Computed values

We ran r²SCAN+rVV10 on In$_3$Te$_4$ [R$\bar{3}$m, no. 166] and found that its ħω_p (intraband, unscreened) is 3.20 eV, its minimum unscreened plasma energy over polarizations is 1.61 eV, its energy of the lowest plasmon mode is 14.61 eV, its interband absorption onset energy is 0.68 eV, its solar absorptance of an opaque sample is 57 % and its luminous transmittance of a 10 nm thick film is 30 %.